First-principles data

V3W5 (Im-3m), +2.4% uniaxial strain along [111], other dimensions held / DFT-r2SCAN / N(E) within ~0.2 eV of E_F 0.583 states/eV per atom / axial stress under uniaxial loading (tensile positive) 8.387 GPa
dinickel germanide (Ni2Ge) (P-62m), on the lattice of Pt2Ge / DFT (LDA) / N(E) within ~0.2 eV of E_F 0.471 states/eV per atom
FePt2Ga (P4/mmm) / MS-PBEl / N(E) within ~0.2 eV of E_F 0.352 states/eV per atom / Fermi-surface average of v_F 3.274 10⁵ m/s / spin polarization near E_F -55.93 % / maximum local spin moment 2.885 Bohr magnetons
Ta2VFe3 (R-3m) / DFT (LDA) / N(E) within ~0.2 eV of E_F 1.383 states/eV per atom / maximum local spin moment 0.000 Bohr magnetons
ScAgGa (P-62m) / DFT-r2SCAN / N(E) within ~0.2 eV of E_F 0.372 states/eV per atom
V2CAs2 (R-3m) / N12 (remark: doubtful: the average over energy may be far from the value at the Fermi level itself, and can even change the other way) / N(E) within ~0.2 eV of E_F 0.690 states/eV per atom
SrMg2Ag2 (I4/mmm) / DFT-PBEsol / N(E) within ~0.2 eV of E_F 0.544 states/eV per atom
Pb2H3Br (P-3m1) / vdW-DF-cx+U+SOC / N(E) within ~0.2 eV of E_F 0.064 states/eV per atom